Computed values

compound	space group	method	result
Ir<sub>3</sub>S<sub>8</sub> (iridium sulfide)	R-3, #148	r2SCAN	bulk modulus B<sub>0</sub> 124 GPa
Ba<sub>2</sub>Pd<sub>6</sub>GaSi (barium palladium gallium silicide)	C2/m, #12	r2SCAN	modulus of rigidity (G) 24.1 GPa; E 66.1 GPa; Poisson's ratio σ 0.37; crystallographic density D<sub>x</sub> 7.84 g/cm3; bulk modulus −V(∂P/∂V) 84.6 GPa; universal anisotropy index (5G_V/G<sub>R</sub> + K<sub>V</sub>/K<sub>R</sub> − 6) 1.2
CuHf<sub>4</sub>N<sub>3</sub> (copper hafnium nitride)	R-3m, #166	r2SCAN	density of states at the Fermi level 0.25 per eV per atom
CoSnAs (cobalt tin arsenide)	Pmn2<sub>1</sub>, #31	r2SCAN	intraband plasma frequency 3.29 eV; RMS Fermi velocity 3.59 ×10⁵ m/s; product of resistivity and mean free path 17.4 ×10⁻¹⁶ Ω m²; minimum plasma energy ħω_p 3.15 eV; Drude plasma energy (maximum over directions) 3.39 eV; ρλ product along the best axis 16.1 ×10⁻¹⁶ Ω m²
Ag-Zn-Al compound Ag<sub>7</sub>Zn<sub>4</sub>Al	C2/m, #12	r2SCAN	average net Bader charge per Ag atom -0.32 e; average net Bader charge per Zn atom 0.26 e; average net Bader charge per Al atom 1.16 e
Tl<sub>5</sub>AsS<sub>4</sub>Cl<sub>2</sub>	Amm2, #38	r2SCAN+rVV10 shifted to the HSE06 gap	n(0) 2.52; electronic dielectric constant 6.35; index of refraction at 589 nm 2.89; zero-frequency electronic birefringence Δn(0) 0.227; Δn at 589 nm 0.671; direct optical absorption onset E<sub>onset</sub> at 1 μm⁻¹ 2.14 eV
K<sub>3</sub>Ag<sub>2</sub>Zr<sub>4</sub>F<sub>23</sub> (potassium silver zirconium fluoride)	P2<sub>1</sub>/c, #14	r2SCAN	Curie–Weiss temperature 0.35 K
NaPbYCl6	P-31c	r2SCAN+SOC	valence-band spin splitting 0.00 meV; k-linear spin-splitting coefficient of the valence band 0.00 eV Å; spin splitting Δ<sub>CB</sub> 0.00 meV; spin-splitting coefficient α<sub>CB</sub> 0.00 eV Å
La-Rh-Ag-Bi compound La<sub>2</sub>RhAgBi<sub>4</sub>	P-4m2, #115	r2SCAN+rVV10	reflectance at a wavelength of 450 nm 42 %; reflectance at a wavelength of 550 nm 49 %; reflectance at a wavelength of 633 nm 50 %; reflectance at a wavelength of 650 nm 49 %
SiAsSe	Pnna, #52	r2SCAN+rVV10	calculated volume deformation potential of the minimum direct band gap -0.24 eV; bulk modulus −V(∂P/∂V) 23.4 GPa
BaNi<sub>5</sub>P<sub>2</sub> (barium nickel phosphide)	Immm, #71	r2SCAN	mean ε2 over 800–2500 nm (interband only, no Drude term) 26
CuBe2Cl6	C2/c	r2SCAN+U+rVV10	magnetization M 0.00 Bohr magnetons per atom